We ran r2SCAN on KCd2Ge2 [I4/mmm] and found that its magnetic moment is 0.00 μB per atom.
We ran r2SCAN+rVV10 on cubic zinc selenide and found that its formation energy is -0.82 eV per atom. Measurements on it find a formation enthalpy of -0.846 eV/atom.
When a neutral zinc-site vacancy (V_Zn) in cubic Tb2PtZn [#225] is calculated with r2SCAN (remark: 4f moments left out), the change of the net moment by a vacancy is 0.00 μB.
When Ca2SiN2 [P42/mbc] (no spin) is calculated with r2SCAN, the volume is 15.1 Å³ per atom.
We ran r2SCAN+rVV10 on the (103) surface of MgHgZn2S4 [I-42m] and found that its surface energy is 0.74 J/m².
We ran r2SCAN on rhombohedral La2Rh3Ga(10-11) surface [#166] and found that its work function is 2.79 eV.
We ran r2SCAN on orthorhombic UAl4 (uranium tetraaluminide) [#74] and found that its mean energy of a set of vacancies is 1.42 eV.
We ran B3LYP on triclinic CaLu7Bi8O32 [#1] and found that its density is 9.08 g/cm³.
We ran PET-MAD, on structures that it relaxed and DFT didn't on monoclinic HfAu9(113) surface [#12] (remark: on (113), with the saddle 0.74 eV below the gas) and found that its barrier to splitting gaseous H2O by a learned potential, which relaxed the structures is 0.00 eV.
When hexagonal Sc3SiN2(10-10) surface [#194] is calculated with RPBE, the adsorption energy of whole N2 in RPBE is -0.31 eV.
When tetragonal CuMg4O5 [#139] is calculated with r2SCAN (remark: the magnetic order is undecided), the largest atomic moment is 0.65 μB, the magnetisation is 0.13 T, the size of the spin polarisation at Fermi level is 100 % and the lead of parallel spins over the best other order is 0.0 meV per magnetic atom.
We ran r2SCAN+rVV10 on trigonal ZrSnI6 [#163] and found that its static permittivity that screens a point charge is 12.0.